{"formula": "CuMnTeO6", "sg": "P42nm", "case": "at 600 K", "xc": "r2SCAN+U", "median free path of the heat carriers [nm]": 10, "median phonon group velocity (heat-carrying modes) [km s⁻¹]": 3.2, "median lifetime of heat-carrying phonons [ps]": 2.9}
{"formula": "BaYCuSe3", "sg": "Cmcm", "case": "at 600 K", "xc": "r2SCAN+rVV10", "median free path of the heat carriers [nm]": 9.0, "median phonon group velocity (heat-carrying modes) [km s⁻¹]": 2.0, "median lifetime of heat-carrying phonons [ps]": 4.9}
{"formula": "NiRhAsO6", "sg": "P-31c", "case": "at 600 K", "xc": "r2SCAN+U", "median free path of the heat carriers [nm]": 21, "median phonon group velocity (heat-carrying modes) [km s⁻¹]": 3.5, "median lifetime of heat-carrying phonons [ps]": 5.4}
{"formula": "orthorhombic InAl2N3", "sg": "Cmc2_1", "case": "for T = 300 K", "xc": "DFT-r2SCAN", "median free path of the heat carriers [nm]": 780, "median phonon group velocity (heat-carrying modes) [km s⁻¹]": 4.2, "median lifetime of heat-carrying phonons [ps]": 180}